First-principles data

thermal ALD of Al3Ti on Al-terminated Al3Ti(110) from Ti(CH3)2Cp2, then Al(CH3)2Cl, then H2, doses: 10 Pa for 2 s then 100 Pa for 10 s then 100 Pa for 10 s, with 5 s purges; a mean-field microkinetic model on r2SCAN+rVV10//rev-vdW-DF2 (worse than guessing on published processes) (remark: this model missed its lab check; the model has no sink for the precursor's carbon, so any that stays limits growth; saturation is unsure, as dense layers rebuild the surface; no growth of Al3Ti, with solid TiC favoured; that may be false, as this functional puts deposition too far uphill); net GPC (Al, 100 °C) 0.00 atoms/nm²; net GPC (Ti, 100 °C) 0.00 atoms/nm²